{"formula": "Ti3GeO8", "sg": "P2", "case": "V_O[0] (site 3 of 4), 24-atom host supercell", "xc": "DFT (PBEsol)", "theoretical widest gap near the Fermi level [eV]": 1.737, "theoretical gap between filled and empty levels [eV]": 1.737}
{"formula": "Pt2NiAl3", "sg": "R3m", "case": "neutral Al interstitial, 24-atom cell, from the pure elements", "xc": "AM05", "remark": "doubtful: it includes the strain energy of another functional's geometry", "formation energy [eV]": -2.84}
{"formula": "iridium oxide", "sg": "Pa-3", "case": "F_O, 1 out of 16", "xc": "r2SCAN+D3(BJ)-ATM", "substitution energy [eV]": -0.01}
{"formula": "Ca2MgAsSb", "sg": "Cmc21", "xc": "DFT (PBEsol)", "volume [Å³/atom]": 27.1}